Simulation summary

bare Pt(111) surface, surface Pt atom (bonded to 9 Pt, and to In of the adsorbate; level with the adsorbate-free surface's top heavy atom; one of 3 alike) beside the adsorbed product of the step InMe3 → InMe2* + Me*, surface coverage 0.94 nm⁻² | r²SCAN+rVV10 (remark: the program warned about the relaxation's electronic state; the product may have lower forms) | lower end of the Pt–Pt bond-length range: 2.76 angstrom | largest bond length d(Pt–Pt): 2.82 angstrom | Pt–In bond length to the adsorbate: 2.84 angstrom